First-principles data

orthorhombic CaSO₄(001) with a hexagonal HfB₂(0001) overlayer
functional: r2SCAN+rVV10 with HSE06 band edges
remark: this method failed a lab check: a barrier's change between two metals on one substrate
electron barrier: 2.73 eV
hole barrier: 5.49 eV

Al₃Ta gate on a-SiO₂
functional: r2SCAN with HSE06 band edges
remark: a learned potential made the glass; doubtful
hole barrier: 5.34 eV

Pm-3m ScPd3(110) on F-43m ZnSe(110)
functional: r2SCAN+rVV10
remark: this method failed a lab check: work of separation
work of separation: 2.07 J/m²

rhombohedral Fe₂O₃(01-12) on top of cubic Si(110)
functional: r2SCAN+rVV10 with HSE06 band edges
valence offset (film less substrate): -1.94 eV
conduction offset (film less substrate): 0.385 eV

bcc W(110) grown on trigonal Sb₂Te(0001)
functional: r2SCAN+rVV10
work of separation: 2.12 J/m²
shortest distance across: 2.65 Å
contact potential: 0.706 eV

cubic Ca₃SnO(110) grown on cubic BAs(110)
functional: r2SCAN+rVV10
work of separation: 0.914 J/m²
shortest distance across: 2.82 Å
interface dipole: -2.49 eV

hexagonal MoS₂(0001) grown on β-Mg₂V₂O₇(001)
functional: r2SCAN+rVV10
work of separation: 0.280 J/m²
shortest distance across: 2.86 Å
interface dipole: -0.0252 eV

cubic MgS(100) grown on cubic BAs(110)
functional: r2SCAN+rVV10
work of separation: 0.284 J/m²
shortest distance across: 2.01 Å
interface dipole: -1.04 eV